First-principles data

the 180° domain wall on (010) in polar orthorhombic (Pca21) Hf0.5Zr0.5O2, with the tetragonal pattern reversed and the polar layers shifted by half a cell, cations ordered in planes that alternate along c, at +2% biaxial strain across the polar axis by r2SCAN+rVV10 → mean Hf bond length inside a domain 2.164 Å, mean Zr bond length inside a domain 2.180 Å, l$_{av}$(Hf), domain wall 2.166 Å, l$_{av}$(Zr), domain wall 2.181 Å, Hf mean bond length (moving domain wall, transition state) 2.185 Å, Zr mean bond length (moving domain wall, transition state) 2.166 Å